PbSi3C2Ge2 (Cmm2, No. 35) | PET-OMAD-S (machine-learned potential) | formation energy: 0.42 eV per atom
ZnGeN2 (P-6m2, No. 187) | r2SCAN (remark: doubtful) | DOS at E_F: 0.381 states/eV per atom
Zr-Ta-Co compound Zr2TaCo3 (Cm, No. 8) | PET-OMat-S (machine-learned potential) | formation energy: -0.15 eV per atom
W2CoPtP2 (Pmn21), -0.5% biaxial strain in the (001) plane | PBE | density of states N(E) averaged over approximately E_F ± 0.4 eV: 0.611 states/eV per atom | strain energy: 0.868 meV/atom | average in-plane normal stress (+ tensile, − compressive): -1.965 GPa